Computed values

compound	symmetry	case	functional	remark	result
Fe2CaBa3O9	P-3m1	-	PBEsol+DMFT	not the ground state	largest long-lived d-shell local moment in the paramagnetic state 2.904 Bohr magnetons; largest instantaneous d-electron local moment 3.167 Bohr magnetons
Fe4YMg	F-43m	-	PBEsol+DMFT	-	largest long-lived d-shell local moment in the paramagnetic state 1.719 Bohr magnetons; largest instantaneous d-electron local moment 2.335 Bohr magnetons; quasiparticle mass renormalization 4.000
PdSiS4	P-1	-	PBEsol+DMFT	-	largest long-lived d-shell local moment in the paramagnetic state 0.048 Bohr magnetons; largest instantaneous d-electron local moment 0.991 Bohr magnetons
In2RhY	Cmcm	-0.8% (100) biaxial strain	PBEsol+DMFT	-	largest long-lived d-shell local moment in the paramagnetic state 0.000 Bohr magnetons; largest instantaneous d-electron local moment 1.145 Bohr magnetons; quasiparticle mass renormalization 1.024
V	Im-3m	-0.75% uniaxial strain along [111]	PBEsol+DMFT	-	largest long-lived d-shell local moment in the paramagnetic state 0.314 Bohr magnetons; largest instantaneous d-electron local moment 1.925 Bohr magnetons; quasiparticle mass renormalization 1.341
NbZrSi	Ima2	in the ZrWSi lattice	PBEsol+DMFT	-	largest long-lived d-shell local moment in the paramagnetic state 0.099 Bohr magnetons; largest instantaneous d-electron local moment 1.739 Bohr magnetons; quasiparticle mass renormalization 1.059
Ag2CoSnS4	I-42m	-1.6% biaxial strain in the (100) plane	PBEsol+DMFT	-	largest long-lived d-shell local moment in the paramagnetic state 2.834 Bohr magnetons; largest instantaneous d-electron local moment 2.875 Bohr magnetons
L12 InNi3	-	-	PBEsol+DMFT	-	largest long-lived d-shell local moment in the paramagnetic state 0.201 Bohr magnetons; largest instantaneous d-electron local moment 1.000 Bohr magnetons; quasiparticle mass renormalization 1.914
Co6Ti4ZrLu	I4/mmm	-	PBEsol+DMFT	-	largest long-lived d-shell local moment in the paramagnetic state 0.476 Bohr magnetons; largest instantaneous d-electron local moment 1.618 Bohr magnetons; quasiparticle mass renormalization 1.662
BiTiS2	P-6m2	+1.8% shear deformation between [11-20] and [0001]	PBEsol+DMFT	-	largest long-lived d-shell local moment in the paramagnetic state 0.379 Bohr magnetons; largest instantaneous d-electron local moment 1.556 Bohr magnetons; quasiparticle mass renormalization 1.309
Rh2ZnMg	P4/mmm	-	PBEsol+DMFT	-	largest long-lived d-shell local moment in the paramagnetic state 0.072 Bohr magnetons; largest instantaneous d-electron local moment 1.042 Bohr magnetons; quasiparticle mass renormalization 1.167
V2ZrTiN4	P3m1	in the TiNbV2N4 lattice	PBEsol+DMFT	-	largest long-lived d-shell local moment in the paramagnetic state 0.324 Bohr magnetons; largest instantaneous d-electron local moment 1.812 Bohr magnetons; quasiparticle mass renormalization 1.311